Calculated properties

| crystal | space group | functional | remark | energy relative to the R-3c structure [meV/atom] |
|---|---|---|---|---|
| LaGaO3 | Pm-3m | vdW-DF-cx | - | 48.03 |
| Sc2O3 | R-3 | GGA-PBEsol | - | 50.98 |
| ferroelectric NbLiO3 | - | GGA-PBE | - | -29.57 |
| cubic AgLaO3 | Pm-3m, #221 | LAK | doubtful: it includes the strain energy of another functional's geometry | 191.8 |
| CaIrO3-type Ga2O3 | Cmcm, #63 | GFN1-xTB (tight binding) | - | 236.2 |
| trigonal InF3 | P321, #150 | PET-MAD-S 1.6 (machine-learned potential) | - | 26.75 |
| tetragonal AlLaO3 | I4/mcm, #140 | GGA-PBE | - | 0.52 |
| rhombohedral NbCuO3 | R-3, #148 | GGA-PBE | - | 8.00 |